With DFT-r2SCAN, we obtain for CuIrO3 (space group Fd-3m, cubic) a theoretical band gap of 0.00 eV.
Calculations on Cd3Cr9AsS15 (space group Pm) with DFT-HSE06 yield a theoretical band gap of 0.43 eV.
Calculations on BaSn2O5 (space group Immm, orthorhombic) with DFT-r2SCAN yield a theoretical band gap of 1.28 eV.
With B3LYP, we obtain for PtWO4 (space group Cmmm, orthorhombic) a theoretical band gap of 0.96 eV.
With G0W0 with spin-orbit coupling, we obtain for K2TeSe3 (space group P21/c, monoclinic) a theoretical band gap of 2.96 eV.
With DD-RSH-CAM, we obtain for aluminium phosphate (space group I-4, tetragonal) a theoretical band gap of 11.32 eV. Experimentally, AlPO4 (phase not stated) has an optical gap of 8.1 eV.
Calculations on BaHg3Sc2Ru2O12 (space group Pn-3, cubic) with DFT-HSE06 yield a theoretical band gap of 1.46 eV.
Calculations on SrMn3HfN5 (space group Cmcm, orthorhombic) with DFT-HSE06 yield a theoretical band gap of 0.00 eV.
With HSEsol, we obtain for Na6Li5Cu3SnTe9 (space group C2221, orthorhombic) a theoretical band gap of 1.03 eV.
With DFT-HSE06, we obtain for InSbSe (space group Pm, monoclinic) a theoretical band gap of 1.36 eV.
Calculations on CsK4BaMg8Ga8(NO)F48·2H2O (space group P1, triclinic) with DFT-HSE06 yield a theoretical band gap of 3.78 eV.
Calculations on Sr2IrSiSe6 (space group P21, monoclinic) with DFT-r2SCAN yield a theoretical band gap of 0.32 eV.